HSE06 hybrid DFT predicts that neutral Li in an interstitial position (Liᵢ) in AlLuO₃ (No. 74) (40-atom cell, from the pure elements) (remark: doubtful: it includes the strain energy of another functional's geometry) has a defect formation energy of 4.58 eV.

r2SCAN meta-GGA gives a neutral Sc-on-La antisite in LaScCu4 (P6/mmm) (24-atom cell, from the pure elements) a defect formation energy of 0.65 eV.

r²SCAN+D3(BJ) gives a neutral Ca-site vacancy (VCa) in Ru₂CaC₂ (No. 139) (25-atom cell, from the pure elements) a defect formation energy of 3.08 eV.

HSE06 hybrid DFT predicts that a neutral O vacancy (site 4 of 4) in MgCd3Zn2O6 (R3) (24-atom cell, from the pure elements) (remark: doubtful: it includes the strain energy of another functional's geometry) has a defect formation energy of 2.58 eV.

PET-OMat-S (machine-learned potential) gives a neutral Pd-site vacancy (VPd) (next to 4 Au, 4 In and 6 Pd) in In₄AuPd₅ (No. 123) (40-atom cell, from the pure elements) a defect formation energy of 0.77 eV.

r²SCAN+SOC predicts that a neutral Cu-site vacancy (VCu) (next to 6 Al and 6 Cu) in Al₃Cu₂Ag₂ (No. 160) (28-atom cell, from the pure elements) (remark: doubtful: it includes the strain energy of another functional's geometry) has a defect formation energy of 0.89 eV.

rMS-RPBEl predicts that a neutral S self-interstitial (Sᵢ) in rocksalt NpS (32-atom cell, S-rich) (remark: doubtful: it includes the strain energy of another functional's geometry) has a defect formation energy of 1.61 eV.

MS1 gives neutral antisite In on the Al sublattice (InAl) in ordered In₀.₇₅Al₀.₂₅Sb (No. 6) (32-atom cell, from the pure elements) (remark: doubtful: it includes the strain energy of another functional's geometry) a defect formation energy of 0.18 eV.